When the point defect V_Ni[0] in tetragonal Ni₂Nb (No. 139) (27-atom cell, Ni-rich) is calculated with DFT (LDA) (remark: doubtful: it includes the strain energy of another functional's geometry), the defect formation enthalpy ΔHf is 2.29 eV.
When the point defect Pb_Se[0] (next to 2 Pb and 4 Sn) in monoclinic Sn₄PbSe₅ (No. 12) (30-atom cell, from the pure elements) is calculated with PET-MAD-S 1.6 (machine-learned potential), the defect formation enthalpy ΔHf is 2.23 eV.
When a neutral Mg interstitial in Mg2ZnO3 (Ama2) (24-atom cell, from the pure elements) is calculated with DFT (r2SCAN), the defect formation enthalpy ΔHf is -0.95 eV.
We ran SevenNet-l3i5 (machine-learned potential) on the point defect S_C[0] in hexagonal InZr₄C₂S (No. 187) (32-atom cell, from the pure elements) and found that its defect formation enthalpy ΔHf is -0.85 eV.
When the point defect V_Te[0] in a sheet of ZrTeS₄ (36-atom cell, from the pure elements) is calculated with DFT-PBEsol, the defect formation enthalpy ΔHf is 3.58 eV.
When the point defect Ir_Ca[0] in tetragonal Ir₄CaSi₂ (No. 136) (28-atom cell, from the pure elements) is calculated with rev-vdW-DF2 (remark: doubtful: it includes the strain energy of another functional's geometry), the defect formation enthalpy ΔHf is 4.35 eV.
We ran PET-OMat-S (machine-learned potential) on the point defect B_Ni[0] in trigonal GaNi₃LaB (No. 162) (36-atom cell, from the pure elements) and found that its defect formation enthalpy ΔHf is 2.09 eV.
We ran rVV10 on the point defect V_Pd[0] in orthorhombic Pd₂S₃ (No. 59) (30-atom cell, Pd-rich) and found that its defect formation enthalpy ΔHf is 1.53 eV.
When the point defect Vac_N[0] (next to 3 Hf, 1 N and 3 V) in trigonal VNb₂HfN₄ (No. 156) (32-atom cell, from the pure elements) is calculated with DFT (r2SCAN) (remark: doubtful), the defect formation enthalpy ΔHf is 2.80 eV.
When the point defect Oᵢ[0] in tetragonal Ga₂AgSe₄ (No. 111) (28-atom cell, from the pure elements) is calculated with DFT (r2SCAN), the defect formation enthalpy ΔHf is -0.82 eV.
When the point defect Ti_V[0] in tetragonal VTi₂O₆ (No. 136) (36-atom cell, from the pure elements) is calculated with DFT (r2SCAN) (remark: doubtful: it includes the strain energy of another functional's geometry), the defect formation enthalpy ΔHf is -2.42 eV.
We ran vdW-DF-C09 on the point defect Ga_Sb[0] in orthorhombic GaBAsSb (No. 25) (32-atom cell, from the pure elements) (remark: doubtful: it includes the strain energy of another functional's geometry) and found that its defect formation enthalpy ΔHf is -0.37 eV.